Relaxed structures from a DFT study of Ga on Si's site at the perfect screw dislocation in SiC (F-43m)

They can include metastable forms and reference structures, such as a clean host or a free molecule. Learned potentials proposed many of the starting structures, and made any amorphous part.

The defect in the dipole's cell (C288GaSi287, charge -1), relaxed in r2SCAN:
576
Lattice="16.3671 -15.1168 1.5399 15.8743 15.1168 -1.5401 0 0 12.3218" pbc="T T T"
Si 23.154 7.874 -0.746
C 10.641 7.188 -0.563
C 21.359 7.276 -0.589
Si 10.643 5.305 -0.515
Si 12.423 7.829 -0.46
Si 19.551 10.425 -0.46
C 14.235 4.707 -0.379
C 19.579 4.759 -0.435
Si 16.011 5.356 -0.374
C 16 7.244 -0.408
Si 17.78 7.89 -0.438
C 12.42 9.712 -0.431
C 17.77 9.779 -0.397
Si 14.193 10.365 -0.363
Si 14.263 2.821 -0.27
C 14.175 12.249 -0.253
Si 15.936 12.91 -0.223
C 10.923 -0.391 0.049
Si 31.341 0.306 0.016
Si 23.081 0.421 -0.032
C 15.883 14.795 -0.031
Si 4.422 0.37 0.066
C 19.764 -2.817 0.314
Si 10.877 -2.28 0.297
C 4.375 2.25 0.296
Si 27.666 2.771 0.33
Si 21.537 -2.16 0.371
C 9.127 -2.987 0.524
C 25.934 2.081 0.478
Si 6.147 2.87 0.503
Si 9.094 -4.816 0.602
C 6.143 4.756 0.583
C 23.4 -5.346 0.671
Si 24.069 5.358 0.687
C 7.282 -5.356 0.842
Si 7.937 5.341 0.817
C 7.942 7.228 0.774
C 24.058 7.251 0.75
Si 25.186 -4.741 0.914
C 22.259 4.786 0.927
Si 9.737 7.828 0.932
C 25.167 -2.823 0.994
Si 22.241 2.916 1
Si 20.465 7.905 0.988
C 20.459 9.799 1.035
Si 5.422 -2.135 1.143
C 8.271 -0.459 1.121
C 9.805 2.145 1.077
C 11.552 4.683 1.07
Si 13.332 5.326 1.136
Si 18.687 5.381 1.114
C 13.322 7.212 1.098
C 18.679 7.27 1.086
Si 15.101 7.86 1.133
Si 11.519 10.34 1.096
C 3.65 -2.798 1.2
Si 26.958 -2.256 1.217
C 20.471 2.249 1.227
Si 11.576 2.796 1.18
C 16.907 4.736 1.176
C 15.09 9.746 1.169
Si 16.865 10.397 1.169
C 15.162 2.194 1.309
Si 16.929 2.848 1.284
C 16.838 12.283 1.282
C 26.861 -0.394 1.461
C 18.745 -0.296 1.539
Si 1.753 0.34 1.547
Si 9.947 0.267 1.463
Si 15.225 0.307 1.513
Si 28.654 0.279 1.544
Si 20.482 0.358 1.456
C 13.472 -0.35 1.559
C 5.318 -0.254 1.574
C 15.413 -12.923 1.744
Si 13.518 -2.236 1.748
Si 17.175 -12.267 1.769
C 17.08 -2.835 1.77
Si 18.847 -2.177 1.786
C 28.615 2.161 1.808
Si 3.475 2.876 1.839
C 17.155 -10.38 1.877
Si 13.568 -9.799 1.914
Si 18.929 -9.733 1.94
Si 15.343 -7.26 1.919
C 15.335 -5.371 1.883
Si 17.109 -4.721 1.882
C 11.754 -2.886 1.853
C 11.791 -10.443 1.981
C 13.567 -7.906 1.954
C 18.925 -7.846 1.967
C 20.705 -5.319 2.018
Si 11.764 -4.772 1.958
Si 8.18 -2.248 2.01
Si 9.982 -7.283 2.121
Si 20.707 -7.207 2.065
C 9.985 -5.401 2.123
Si 22.497 -4.694 2.149
C 22.505 -2.796 2.055
Si 6.998 0.446 2.105
C 7.054 2.31 2.096
Si 24.992 2.787 2.069
C 24.978 4.691 2.158
Si 23.155 7.884 2.334
Si 6.377 -4.694 2.445
C 8.858 4.698 2.431
C 26.106 -5.411 2.472
C 6.384 -2.79 2.539
Si 23.117 0.444 2.482
C 23.171 2.306 2.497
Si 8.859 2.806 2.495
Si 21.366 5.392 2.502
C 10.637 7.205 2.518
C 21.361 7.279 2.497
Si 24.303 -2.246 2.581
C 19.58 4.762 2.647
Si 10.645 5.316 2.565
Si 12.421 7.835 2.62
Si 17.779 7.888 2.643
C 12.414 9.719 2.65
Si 19.549 10.419 2.62
C 27.88 -2.898 2.741
C 14.231 4.702 2.702
Si 16.009 5.353 2.707
C 15.999 7.241 2.673
C 17.769 9.776 2.683
Si 14.189 10.368 2.718
Si 2.728 -2.175 2.806
Si 29.64 -2.238 2.843
C 12.48 2.16 2.784
C 17.822 2.226 2.848
Si 14.255 2.814 2.812
Si 19.59 2.874 2.757
C 14.167 12.253 2.828
Si 15.931 12.911 2.859
C 29.599 -0.354 3.031
C 21.435 -0.259 3.021
Si 12.534 0.279 3.047
Si 17.871 0.339 3.046
C 10.731 -0.375 3.135
C 2.632 -0.292 3.054
C 16.124 -0.322 3.081
Si 26.071 0.267 3.122
Si 31.348 0.307 3.078
Si 4.366 0.361 3.139
C 15.872 14.796 3.054
C 18.079 -12.891 3.286
Si 14.503 -12.303 3.32
C 14.418 -2.866 3.305
Si 16.181 -2.207 3.274
C 14.479 -10.413 3.43
Si 16.252 -9.763 3.426
C 18.015 -5.338 3.45
Si 14.437 -4.752 3.415
C 19.769 -2.8 3.392
Si 10.834 -2.252 3.377
Si 21.542 -2.135 3.449
C 4.374 2.252 3.377
Si 27.696 2.791 3.407
C 19.828 -10.357 3.487
C 16.245 -7.874 3.46
Si 12.667 -7.288 3.511
Si 18.023 -7.227 3.49
C 12.665 -5.401 3.483
Si 19.796 -4.691 3.512
C 24.392 -0.463 3.469
C 25.923 2.145 3.514
Si 10.889 -9.813 3.563
Si 21.607 -9.725 3.628
C 10.888 -7.925 3.615
C 21.607 -7.845 3.638
C 9.045 -2.817 3.6
Si 6.137 2.925 3.593
Si 9.063 -4.742 3.679
C 6.139 4.785 3.671
Si 23.399 -7.246 3.799
C 23.405 -5.364 3.752
Si 24.061 5.333 3.767
C 24.061 7.229 3.815
C 7.277 -5.338 3.926
Si 7.941 5.347 3.9
C 7.944 7.232 3.858
Si 25.216 -4.817 3.991
C 22.263 4.754 4.01
Si 9.737 7.83 4.03
C 25.25 -2.992 4.068
Si 22.272 2.865 4.086
Si 20.459 7.904 4.069
C 20.452 9.792 4.118
Si 5.423 -2.157 4.222
C 9.785 2.117 4.179
C 11.546 4.674 4.15
Si 13.329 5.322 4.217
Si 18.684 5.381 4.194
C 13.32 7.21 4.177
C 18.676 7.269 4.167
Si 15.1 7.859 4.213
C 15.091 9.746 4.248
Si 11.518 10.339 4.186
Si 16.866 10.398 4.249
C 3.649 -2.809 4.279
Si 27 -2.281 4.293
C 20.493 2.249 4.298
Si 11.565 2.781 4.267
C 16.906 4.736 4.257
C 15.161 2.193 4.387
Si 16.927 2.849 4.364
C 16.841 12.286 4.36
C 27.047 -0.396 4.537
Si 20.545 0.369 4.528
C 13.47 -0.354 4.607
C 5.26 -0.289 4.632
C 18.78 -0.286 4.615
Si 1.751 0.34 4.638
Si 15.22 0.306 4.575
Si 28.74 0.277 4.623
Si 6.979 0.419 4.622
Si 9.9 0.241 4.721
C 15.419 -12.924 4.822
Si 17.179 -12.268 4.847
Si 13.513 -2.24 4.817
C 11.749 -2.895 4.91
C 17.086 -2.83 4.853
Si 18.854 -2.169 4.868
C 28.627 2.161 4.88
Si 3.476 2.877 4.922
C 17.156 -10.381 4.957
Si 13.575 -9.793 4.996
Si 18.93 -9.735 5.02
C 13.568 -7.903 5.037
C 18.924 -7.849 5.047
Si 15.345 -7.257 5.001
C 15.336 -5.369 4.966
Si 11.76 -4.78 5.026
Si 17.112 -4.718 4.964
C 11.799 -10.434 5.064
Si 20.706 -7.213 5.144
C 20.7 -5.328 5.096
C 22.488 -2.822 5.113
C 24.387 -0.472 5.144
Si 9.98 -7.292 5.182
C 9.981 -5.409 5.17
Si 22.488 -4.708 5.221
C 7.043 2.241 5.155
Si 24.966 2.794 5.163
C 24.969 4.692 5.242
Si 8.173 -2.3 5.267
Si 23.154 7.867 5.413
Si 6.366 -4.708 5.534
Si 24.298 -2.299 5.486
C 8.849 4.69 5.51
C 26.104 -5.409 5.584
C 6.365 -2.818 5.642
C 8.263 -0.47 5.607
C 23.165 2.241 5.6
Si 8.839 2.798 5.574
Si 10.643 5.306 5.646
Si 21.363 5.392 5.576
C 10.641 7.188 5.598
C 21.359 7.274 5.572
C 19.58 4.759 5.725
Si 12.423 7.83 5.701
Si 17.779 7.891 5.723
C 12.419 9.714 5.73
Si 19.55 10.425 5.701
C 27.875 -2.9 5.84
Si 19.597 2.874 5.832
C 14.234 4.707 5.783
Si 16.01 5.357 5.787
C 15.999 7.244 5.754
C 17.769 9.78 5.764
Si 14.192 10.365 5.798
Si 2.733 -2.17 5.886
Si 29.637 -2.24 5.934
C 12.497 2.164 5.865
C 17.826 2.226 5.924
Si 14.261 2.821 5.891
C 14.174 12.25 5.908
Si 15.935 12.91 5.939
Si 26.028 0.242 6.026
C 29.599 -0.356 6.14
C 2.662 -0.285 6.139
C 21.382 -0.29 6.124
Si 12.616 0.278 6.125
Si 17.871 0.339 6.116
Si 23.106 0.419 6.133
C 15.882 14.795 6.131
C 10.922 -0.392 6.21
C 16.112 -0.32 6.157
Si 31.345 0.306 6.175
Si 4.422 0.37 6.227
C 18.08 -12.89 6.368
Si 14.512 -12.298 6.397
C 14.409 -2.861 6.384
Si 16.176 -2.206 6.353
C 14.483 -10.411 6.51
Si 16.255 -9.761 6.506
C 16.247 -7.874 6.54
C 18.015 -5.34 6.53
Si 14.433 -4.749 6.495
C 19.771 -2.81 6.474
Si 10.876 -2.282 6.458
Si 21.546 -2.155 6.533
C 25.913 2.115 6.548
C 4.375 2.251 6.457
Si 27.692 2.777 6.476
C 19.829 -10.355 6.569
Si 10.885 -9.809 6.647
Si 12.663 -7.284 6.593
Si 18.024 -7.227 6.57
C 12.657 -5.394 6.564
Si 19.796 -4.696 6.593
Si 21.607 -9.717 6.719
C 10.88 -7.914 6.696
C 21.608 -7.836 6.723
C 9.126 -2.99 6.684
Si 6.147 2.87 6.664
C 6.143 4.756 6.744
C 23.401 -5.345 6.832
Si 9.093 -4.82 6.762
Si 23.402 -7.236 6.882
Si 24.065 5.341 6.86
C 7.943 7.229 6.936
C 24.063 7.233 6.899
C 7.282 -5.362 7.002
Si 7.937 5.341 6.978
Si 25.187 -4.741 7.075
C 22.259 4.783 7.085
Si 9.737 7.83 7.093
Si 20.464 7.904 7.149
C 25.168 -2.821 7.154
C 9.804 2.145 7.237
Si 22.263 2.922 7.166
C 11.551 4.684 7.231
C 18.678 7.271 7.246
C 20.459 9.798 7.195
Si 5.421 -2.134 7.304
C 8.27 -0.46 7.282
Si 11.575 2.796 7.341
C 16.907 4.737 7.336
Si 13.331 5.326 7.297
Si 18.686 5.382 7.274
C 13.322 7.212 7.259
Si 15.1 7.86 7.294
C 15.09 9.746 7.33
Si 11.517 10.345 7.256
Si 16.865 10.397 7.331
C 3.649 -2.798 7.362
Si 26.96 -2.254 7.371
C 20.491 2.251 7.377
Si 16.928 2.849 7.443
C 16.837 12.283 7.443
C 15.161 2.194 7.468
C 26.863 -0.389 7.605
Si 9.947 0.266 7.624
Si 20.49 0.362 7.618
C 13.472 -0.351 7.719
C 5.318 -0.254 7.736
C 18.752 -0.292 7.699
Si 1.752 0.34 7.708
Si 15.225 0.307 7.673
Si 28.661 0.279 7.698
C 15.422 -12.923 7.9
Si 17.181 -12.266 7.927
C 17.083 -2.833 7.93
Si 13.518 -2.237 7.909
Si 18.85 -2.175 7.948
C 28.628 2.161 7.949
C 17.157 -10.379 8.037
C 15.335 -5.371 8.044
Si 17.11 -4.72 8.043
C 11.754 -2.888 8.014
Si 3.475 2.877 8
C 11.793 -10.443 8.14
Si 13.573 -9.797 8.076
Si 18.93 -9.732 8.101
C 13.566 -7.906 8.115
C 18.926 -7.845 8.128
Si 15.344 -7.259 8.08
Si 11.762 -4.775 8.119
Si 20.708 -7.206 8.226
C 20.706 -5.317 8.179
C 22.507 -2.793 8.216
Si 8.18 -2.249 8.171
Si 24.997 2.793 8.243
Si 9.983 -7.289 8.283
C 9.984 -5.407 8.282
Si 22.499 -4.692 8.31
Si 6.997 0.446 8.266
C 7.053 2.31 8.257
C 24.98 4.693 8.326
Si 23.153 7.886 8.491
C 26.106 -5.409 8.633
Si 6.376 -4.693 8.603
C 8.858 4.698 8.592
C 6.384 -2.79 8.698
Si 24.305 -2.243 8.746
Si 23.125 0.449 8.654
C 23.178 2.308 8.663
Si 8.859 2.806 8.656
Si 10.645 5.316 8.726
Si 21.367 5.389 8.67
C 10.637 7.205 8.679
C 21.361 7.277 8.655
C 19.58 4.762 8.806
C 15.999 7.241 8.834
Si 12.421 7.837 8.781
Si 17.779 7.888 8.804
C 12.413 9.721 8.81
C 17.769 9.776 8.844
Si 19.549 10.419 8.781
C 27.875 -2.891 8.901
C 12.48 2.16 8.944
Si 19.591 2.875 8.913
C 14.231 4.702 8.863
Si 16.009 5.353 8.868
Si 14.188 10.369 8.879
Si 2.727 -2.175 8.967
Si 29.638 -2.235 9.004
C 17.822 2.226 9.001
Si 14.255 2.814 8.972
C 14.165 12.255 8.989
Si 15.929 12.912 9.021
C 29.595 -0.352 9.192
C 2.631 -0.292 9.216
C 16.125 -0.321 9.241
C 21.44 -0.255 9.182
Si 12.534 0.279 9.208
Si 17.873 0.34 9.206
Si 31.344 0.308 9.239
C 15.868 14.797 9.216
C 10.731 -0.375 9.295
Si 26.085 0.26 9.273
Si 4.365 0.361 9.3
C 18.079 -12.891 9.448
Si 16.182 -2.207 9.435
Si 14.511 -12.302 9.472
C 14.419 -2.866 9.465
Si 10.834 -2.252 9.538
C 4.372 2.252 9.538
Si 27.709 2.784 9.549
C 14.48 -10.412 9.591
C 19.828 -10.357 9.648
Si 16.253 -9.762 9.587
C 16.246 -7.873 9.621
C 12.665 -5.4 9.644
C 18.016 -5.337 9.61
Si 14.438 -4.752 9.576
C 19.77 -2.799 9.554
Si 21.545 -2.133 9.612
C 24.398 -0.461 9.632
C 25.997 2.099 9.568
Si 10.891 -9.813 9.733
Si 12.667 -7.287 9.674
Si 18.024 -7.226 9.651
Si 19.797 -4.69 9.674
Si 21.607 -9.725 9.789
C 10.888 -7.925 9.777
C 21.607 -7.845 9.799
Si 9.064 -4.742 9.839
C 9.045 -2.817 9.76
Si 6.136 2.925 9.755
C 6.138 4.785 9.832
C 23.405 -5.363 9.913
Si 24.062 5.355 9.949
Si 23.399 -7.245 9.96
C 7.943 7.232 10.019
C 24.055 7.251 9.969
C 7.276 -5.337 10.08
Si 7.941 5.347 10.061
Si 25.215 -4.816 10.153
C 25.248 -2.991 10.232
C 22.263 4.754 10.175
Si 9.737 7.83 10.191
Si 20.461 7.904 10.23
C 9.785 2.118 10.34
Si 22.266 2.86 10.271
C 11.546 4.674 10.311
C 13.32 7.21 10.337
C 18.676 7.268 10.327
C 20.452 9.792 10.278
Si 11.517 10.339 10.348
C 3.649 -2.809 10.44
Si 5.423 -2.157 10.382
C 20.475 2.25 10.448
Si 11.566 2.781 10.428
C 16.907 4.736 10.416
Si 13.329 5.322 10.377
Si 18.685 5.38 10.355
Si 15.1 7.859 10.373
C 15.091 9.746 10.408
Si 16.867 10.398 10.409
Si 26.997 -2.276 10.461
C 15.161 2.193 10.546
Si 16.928 2.849 10.522
C 16.841 12.286 10.521
C 27.041 -0.397 10.708
Si 15.221 0.306 10.735
Si 20.542 0.372 10.69
C 13.47 -0.353 10.767
C 5.259 -0.289 10.792
C 18.777 -0.287 10.774
Si 1.749 0.34 10.799
Si 28.732 0.279 10.788
Si 6.979 0.419 10.782
Si 9.901 0.242 10.882
C 15.414 -12.923 10.982
Si 17.176 -12.268 11.009
C 17.085 -2.831 11.013
Si 13.514 -2.239 10.977
Si 18.853 -2.169 11.029
C 28.619 2.16 11.044
C 17.155 -10.381 11.118
C 15.337 -5.368 11.126
Si 17.112 -4.718 11.125
C 11.75 -2.893 11.07
Si 3.473 2.876 11.083
C 11.797 -10.435 11.228
Si 13.571 -9.793 11.16
Si 18.929 -9.735 11.181
C 13.569 -7.902 11.198
C 18.923 -7.85 11.208
Si 15.345 -7.257 11.162
Si 11.762 -4.776 11.187
Si 9.98 -7.286 11.347
Si 20.705 -7.214 11.304
C 9.982 -5.403 11.331
C 20.699 -5.329 11.257
C 22.486 -2.824 11.275
C 24.381 -0.467 11.313
C 7.043 2.241 11.315
Ga 24.959 2.804 11.283
Si 22.488 -4.708 11.382
Si 8.174 -2.299 11.428
C 24.968 4.809 11.421
Si 24.295 -2.293 11.649
C 26.104 -5.409 11.745
Si 6.367 -4.707 11.693
Si 8.839 2.798 11.735
C 8.849 4.69 11.671
Si 21.364 5.392 11.74
C 6.366 -2.818 11.801
C 8.263 -0.469 11.768
C 23.058 2.21 11.793
C 27.874 -2.9 12.005
Si 2.733 -2.17 12.046
C 12.498 2.164 12.026
Si 19.591 2.872 11.992
Si 29.635 -2.238 12.097
C 17.821 2.225 12.084
Si 26.021 0.261 12.207
C 29.595 -0.356 12.305
C 2.661 -0.285 12.3
C 16.111 -0.32 12.318
C 21.365 -0.307 12.288
Si 12.617 0.279 12.286
Si 17.869 0.339 12.276
C 18.076 -12.891 12.53
C 14.41 -2.859 12.545
Si 16.176 -2.205 12.513
Si 14.503 -12.298 12.561
C 14.482 -10.411 12.672
C 19.828 -10.355 12.73
Si 16.253 -9.762 12.667
C 16.246 -7.875 12.701
Si 18.022 -7.229 12.731
C 12.661 -5.387 12.725
C 18.013 -5.343 12.691
Si 14.435 -4.746 12.656
Si 10.874 -9.791 12.816
Si 12.666 -7.275 12.754
Si 19.793 -4.699 12.753
Si 21.606 -9.718 12.88
C 10.892 -7.893 12.858
C 21.608 -7.837 12.884
Si 23.402 -7.237 13.042
